Relaxed structures from a DFT study of the aqueous cleavage of the Ge-O bond of GeH(SiH3)2-OH (a cluster model of SiGe) by OH⁻; 3 further explicit waters

They can include metastable forms and fragments. Learned potentials proposed many of the starting structures.

The reactants' complex (1 Ge, 15 H, 5 O and 2 Si atoms, charge -1, singlet), relaxed in B3LYP-D4 in a continuum of water:
23
pbc="F F F"
Si -2.384 1.016 0.185
Ge -0.073 1.174 0.832
Si 1.108 2.762 -0.533
O 0.695 -0.427 0.632
O -0.705 -2.339 1.685
O 3.306 -0.432 0.738
O 0.411 -1.217 -1.838
O -1.703 -2.805 -0.893
H -3.091 -0.033 0.966
H -2.495 0.672 -1.258
H -3.089 2.31 0.403
H 0.011 1.607 2.325
H 2.526 2.902 -0.102
H 1.102 2.304 -1.95
H 0.473 4.107 -0.481
H 0.545 -0.881 -0.886
H -0.12 -1.591 1.311
H 2.293 -0.42 0.697
H 3.588 -0.253 -0.17
H -0.088 -3.024 1.981
H 0.142 -0.434 -2.341
H -1.43 -2.734 0.051
H -1.022 -2.265 -1.353

The products' complex (1 Ge, 15 H, 5 O and 2 Si atoms, charge -1, singlet), relaxed in B3LYP-D4 in a continuum of water:
23
pbc="F F F"
Si -2.346 -1.63 -0.841
Ge -0.133 -1.386 0.066
Si 1.499 -1.159 -1.686
O 2.122 2.611 -0.473
O -0.098 0.076 1.094
O -2.075 0.28 2.791
O -0.649 2.159 -0.383
O 2.305 0.852 1.702
H -2.706 -0.412 -1.617
H -2.434 -2.802 -1.756
H -3.359 -1.805 0.235
H 0.214 -2.636 0.928
H 1.549 -2.387 -2.526
H 1.153 -0.013 -2.569
H 2.859 -0.923 -1.131
H 2.315 2.009 0.281
H 1.146 2.534 -0.564
H -2.794 0.689 2.289
H -1.314 0.193 2.126
H -1.045 1.813 -1.196
H -0.468 1.336 0.188
H 2.89 0.094 1.553
H 1.369 0.506 1.49

An intermediate (1 Ge, 15 H, 5 O and 2 Si atoms, charge -1, singlet), relaxed in B3LYP-D4 in a continuum of water:
23
pbc="F F F"
Si -0.84 -1.619 -0.121
Ge -0.389 0.709 -0.455
Si -1.954 2.027 -1.69
O -1.313 1.176 1.35
O 0.819 0.364 -2.092
O 0.339 0.107 3.093
O 2.758 -0.568 1.814
O 2.727 -1.053 -0.959
H -2.232 -1.805 0.378
H -0.706 -2.398 -1.384
H 0.074 -2.227 0.882
H 0.847 1.388 0.16
H -1.58 3.469 -1.642
H -2.014 1.628 -3.124
H -3.326 1.904 -1.125
H -2.22 0.836 1.396
H 0.351 -0.125 -2.785
H -0.058 -0.715 3.416
H -0.345 0.497 2.459
H 1.869 -0.338 2.167
H 2.644 -0.722 0.849
H 2.546 -1.988 -1.138
H 2.003 -0.545 -1.448
